Simulation summary

Li5Pb2Cl13 (space group P-1), gap: HSE06, wavelength: 589, thickness: 500 by an independent-particle absorption spectrum with spin-orbit coupling (r²SCAN, with HSE06's shift) → calculated absorption onset offset E_onset − Eg including SOC 0.04 eV, n(589 nm) with SOC 2.07, Δn (589 nm, with SOC) 0.096